DFT results

According to r2SCAN+rVV10, Sr3Si2P4 in C2/c (at 300 K) has a lattice contribution to the thermal conductivity along a within one grain of size 100 nm of 2.4 W/(m·K), a lattice thermal conductivity along the b axis within a single 100 nm grain of 1.9 W/(m·K) and a phonon thermal conductivity in the c direction inside one 100 nm grain of 2.0 W/(m·K).